DFT results

gas-phase reaction Ta(tBu)F4 → TaHF4 + Me2C=CH2
functional: PBE0-D3(BJ)
remark: not checked against measurements
reaction enthalpy ΔHr at T = 298 K: 122.8 kJ/mol
ΔS_rxn at 298 K and 1 bar: 167 J/(mol K)

gas-phase reaction Co(acac)2 → Co(CH3C(O)CHCO)(acac) + CH3, acac: acetylacetonate
functional: optB88-vdW//PBE0-D3(BJ)
remark: not checked against measurements; a ground state's spin is unsure
reaction enthalpy ΔrH at T = 298 K: 268.8 kJ/mol